First-principles data

Within r2SCAN+U, cubic BaMnO3 is found to have a magnetization M of 0.00 Bohr magnetons per atom. Within r²SCAN, Na6Sr18MgRu5O36 in P-3 (remark: the magnetic order is undecided) is found to have a magnetization M of 0.18 Bohr magnetons per atom. CsAg2BiS3 in P2_1/c was studied in r²SCAN, where its magnetization M equals 0.00 Bohr magnetons per atom. Hf2Ni3Al5 in Fm-3m was studied in r²SCAN, where its magnetization M equals 0.00 Bohr magnetons per atom. Chevrel-phase Mo3Se4 was studied in PBEsol, where its magnetization M equals 0.00 Bohr magnetons per atom. Cu2InAlSe4 in I-4 was studied in r²SCAN, where its magnetization M equals 0.00 Bohr magnetons per atom. Nb3Be2B2 in Immm was studied in PBEsol, where its magnetization M equals 0.00 Bohr magnetons per atom. Tb2SBr2 in R-3m was studied in r2SCAN+D4 (remark: 4f moments left out), where its magnetization M equals 0.00 Bohr magnetons per atom. CsTi2OTe2 in P4/mmm was studied in r2SCAN+rVV10, where its magnetization M equals 0.00 Bohr magnetons per atom. Within r²SCAN, ErPtIn in P-62m (remark: 4f moments left out) is found to have a magnetization M of 0.00 Bohr magnetons per atom. CaHf23N12 in Pmm2 was studied in PBEsol, where its magnetization M equals 0.00 Bohr magnetons per atom. IrCuB in Fdd2 was studied in r²SCAN, where its magnetization M equals 0.00 Bohr magnetons per atom. Within r²SCAN, ScInSn in Cmcm is found to have a magnetization M of 0.00 Bohr magnetons per atom. Hf2Nb2C3 in C2/m was studied in PBEsol, where its magnetization M equals 0.00 Bohr magnetons per atom. Bi2OSe2 in R-3m was studied in HSE06+D3, where its magnetization M equals 0.00 Bohr magnetons per atom. Within r2SCAN+rVV10, Ga2V3O8 in Cmce is found to have a magnetization M of 0.00 Bohr magnetons per atom. Within HSE06, La2ZrO5 in C2/c is found to have a magnetization M of 0.00 Bohr magnetons per atom. Within r2SCAN+rVV10, Ba2SeS in R-3m is found to have a magnetization M of 0.00 Bohr magnetons per atom. Within r²SCAN, Cu2CdSn3S8 in R-3m is found to have a magnetization M of 0.00 Bohr magnetons per atom. Within r²SCAN, RuPd16Si15 in Cm is found to have a magnetization M of 0.00 Bohr magnetons per atom. CuGeSiP3 in Cm was studied in r²SCAN, where its magnetization M equals 0.00 Bohr magnetons per atom. Within r²SCAN, CrB-type YGe in Cmcm is found to have a magnetization M of 0.00 Bohr magnetons per atom. Mg2RhIn5 in P4/mmm was studied in r²SCAN (remark: the magnetic order is undecided), where its magnetization M equals 0.03 Bohr magnetons per atom. KCuHfS3 in Cmcm was studied in r2SCAN+rVV10, where its magnetization M equals 0.00 Bohr magnetons per atom. Within r²SCAN, LiSbTeO6 in P-31c is found to have a magnetization M of 0.00 Bohr magnetons per atom. Within r²SCAN, DyCu2Ge2 in I4/mmm (remark: 4f moments left out) is found to have a magnetization M of 0.00 Bohr magnetons per atom. LuNi2Ge2 in I4/mmm was studied in r2SCAN+rVV10, where its magnetization M equals 0.00 Bohr magnetons per atom. Within r2SCAN+U, CuCrTeO6 in P312 is found to have a magnetization M of 0.11 Bohr magnetons per atom. Within r²SCAN, HfTiO4 in P-42_1m is found to have a magnetization M of 0.00 Bohr magnetons per atom. Sc3Rh4Si4 in Immm was studied in r²SCAN, where its magnetization M equals 0.00 Bohr magnetons per atom. Within r²SCAN, double perovskite Sr2InOsO6 is found to have a magnetization M of 0.00 Bohr magnetons per atom. Within r²SCAN, Ge2TcSi21O48 in P1 (remark: the magnetic order is undecided) is found to have a magnetization M of 0.01 Bohr magnetons per atom.